Simulation summary

We ran r2SCAN+rVV10 on ordered Mg0.5Cd2.5PCl3 (space group P-3m1) and found that its V_zz at the Cl nucleus is 7.35 ×10²¹ V/m², its η of the EFG at Cl is 0.84, its unsigned quadrupole coupling constant (QCC) of Cl is 14.5 MHz and its maximum chlorine nuclear quadrupole resonance (NQR) frequency is 8.06 MHz.